First-principles data

## K4Cu3(HAsO4)2(AsO4)2 [P21/c]
HSE06 results
computed min. direct gap: 4.20 eV

## CoTaGe [Pnma]
r2SCAN results
principal component of the electric field gradient at the tantalum site: -12.6 ×10²¹ V/m²
ηQ(Ta): 0.65
unsigned quadrupole coupling constant (QCC) of Ta: 967 MHz
highest nuclear quadrupole resonance frequency of tantalum: 198 MHz
principal component of the electric field gradient at the cobalt site: 1.98 ×10²¹ V/m²
ηQ(Co): 0.34

## Mn3P4O14 [P-1]
r2SCAN+U shifted to the HSE06 gap results
refractive index extrapolated to infinite wavelength: 2.47
ε_inf: 6.08
real part of the complex refractive index at 589 nm: 1.76
Δn(λ → ∞): 1.727
optical birefringence at 589 nm: 0.622
absorption threshold for vertical transitions at α = 1 μm⁻¹: 0.66 eV

## Cu2ScSi2 [I4/mmm]
r2SCAN results
rigidity modulus: 74.8 GPa
elastic modulus (E): 189 GPa
lateral contraction ratio ν: 0.26
density: 5.23 g/cm³
bulk modulus of elasticity: 131 GPa
elastic anisotropy index Aᵁ: 0.14

## Mo2Ba5N7 [P-1]
r2SCAN results
distance to the convex hull: 0.0 meV/atom
cohesive energy Ec: 4.99 eV atom⁻¹
density: 5.68 g/cm³

## FeNiPt4 [Cmmm]
r2SCAN results
computed fundamental gap including spin–orbit effects: 0.00 eV

## SnPd6Ba2As [R-3m]
r2SCAN results
elastic stiffness constant C11: 129 GPa
elastic stiffness constant C12: 64.2 GPa
elastic stiffness constant C13: 69.2 GPa
elastic stiffness constant C33: 105 GPa
elastic stiffness constant C44: 15.9 GPa
elastic stiffness constant C14: -9.0 GPa

## In3Ni2Sr2 [C2/m]
r2SCAN results
principal component of the electric field gradient at the strontium site: -6.92 ×10²¹ V/m²
ηQ(Sr): 0.52
unsigned quadrupole coupling constant (QCC) of Sr: 51.0 MHz
highest nuclear quadrupole resonance frequency of strontium: 8.31 MHz
principal component of the electric field gradient at the nickel site: 2.02 ×10²¹ V/m²
ηQ(Ni): 0.60

## Sc4Ti3O12 [P1]
HSE06 results
computed min. direct gap: 4.68 eV
computed fundamental gap including spin–orbit effects: 4.56 eV

## VI2Br [C2/m]
r2SCAN+U+rVV10 results
absolute value of the spin moment μS at the V site (SOC included): 1.95 μB
total ms (with SOC): 2.01 μB per formula unit

## NdCrB4 [Pbam]
r2SCAN results
unscreened plasma frequency: 1.02 eV
square root of the mean-square Fermi velocity: 2.84 ×10⁵ m/s
resistivity–mean free path product (ρλ): 139 ×10⁻¹⁶ Ω m²
minimum plasma frequency: 0.84 eV
ωp,max: 1.22 eV
ρ × λ (best axis): 101 ×10⁻¹⁶ Ω m²

## RaSr4Cl10 [R-3m]
r2SCAN+rVV10 shifted to the HSE06 gap results
refractive index extrapolated to infinite wavelength: 1.69
ε_inf: 2.87
real part of the complex refractive index at 589 nm: 1.71
Δn(λ → ∞): 0.001
optical birefringence at 589 nm: 0.001
Abbe coefficient: 50